DFT results

HSE06 gives TlCuHgTeSe (Pnma) a theoretical least direct gap of 0.59 eV.

r2SCAN predicts that Y2MnH6 (Fm-3m) has a largest atomic moment of 0.38 μB, a magnetisation of 0.09 T, a size of the spin polarisation at Fermi level of 54 % and a lead of parallel spins over the best other order of 37 meV per magnetic atom.

r2SCAN predicts that Be2Sr2SbAs3 (Cm, No. 8) has a density of 5.03 g/cm³, an energy above competing phases of 33 meV/atom and a cohesive energy of 3.54 eV/atom.

r2SCAN gives Mn3Cu4O8 (P2/m, No. 10) a largest atomic moment of 3.30 μB and a magnetisation of 0.57 T.